1. Y2OTe2 (space group No. 187): PBE calculated smallest direct gap 0.939 eV
2. Pd2SeTe, 2D form, in the Ni2SeTe lattice: r2SCAN density of states within about 0.2 eV of the Fermi level 0.750 states/eV per atom